Simulation summary

crystal	space group	theory	result
AgTi5 intermetallic	P-6m2, #187	DFT (r2SCAN)	density of electronic states g(E) within roughly 0.2 eV on either side of the Fermi level 0.991 states/eV per atom; directionally averaged bare plasma frequency 2.760 eV; ab-plane unscreened plasma frequency 3.244 eV; c-axis Drude plasma frequency 1.347 eV; direction-averaged resistivity scaling figure of merit (ρ_0λ) 15.92 10⁻¹⁶ Ω m²; resistivity–mean free path product in the basal plane 11.70 10⁻¹⁶ Ω m²
VNb2W3 intermetallic	P4/mmm, #123	AM05	density of electronic states g(E) within roughly 0.2 eV on either side of the Fermi level 0.708 states/eV per atom